DFT-PBE predicts that YScInN3 (P3m1) (remark: doubtful: it includes the strain energy of another functional's geometry) has an E_form of -1.06 eV per atom. In the lab, TmN (Fm-3m) shows a formation enthalpy of -334 kJ/mol (rock salt). DFT-r2SCAN gives thulium mononitride (No. 225) (remark: doubtful: it includes the strain energy of another functional's geometry) an E_form of -1.71 eV per atom. DFT-r2SCAN gives HfZrTiN3 (C2/c) an E_form of -1.89 eV per atom. PET-MAD-S 1.6+D3(BJ) (machine-learned potential) gives AuScBr4 (C2/m) an E_form of -1.39 eV per atom.